Calculated properties

intermetallic LaPdCu2Ga2 (Cmmm, No. 65)
functional: r2SCAN
ħω_p (intraband, unscreened): 5.06 eV
smallest principal value of unscreened ħω_p: 4.03 eV
energy of the lowest plasmon mode: 13.58 eV
negative of the ratio of the real to the imaginary part of the permittivity at 633 nm: 0.40
opaque-surface solar absorptance α_sol: 38 %
light transmittance τv of a 10 nm layer: 35 %

intermetallic Ni5Cu (P4/mmm, No. 123)
functional: r2SCAN
ħω_p (intraband, unscreened): 6.68 eV
smallest principal value of unscreened ħω_p: 6.48 eV
energy of the lowest plasmon mode: 5.02 eV
negative of the ratio of the real to the imaginary part of the permittivity at 633 nm: 0.69
opaque-surface solar absorptance α_sol: 27 %
light transmittance τv of a 10 nm layer: 21 %

Ba2In6Sn (P-3m1)
functional: r2SCAN
ħω_p (intraband, unscreened): 3.76 eV
smallest principal value of unscreened ħω_p: 2.91 eV
energy of the lowest plasmon mode: 10.66 eV
negative of the ratio of the real to the imaginary part of the permittivity at 633 nm: 0.51
opaque-surface solar absorptance α_sol: 33 %
light transmittance τv of a 10 nm layer: 22 %

intermetallic Sc2NbZn (P4/mmm, No. 123)
functional: r2SCAN
ħω_p (intraband, unscreened): 3.92 eV
smallest principal value of unscreened ħω_p: 3.31 eV
energy of the lowest plasmon mode: 15.06 eV
negative of the ratio of the real to the imaginary part of the permittivity at 633 nm: 0.08
opaque-surface solar absorptance α_sol: 40 %
light transmittance τv of a 10 nm layer: 28 %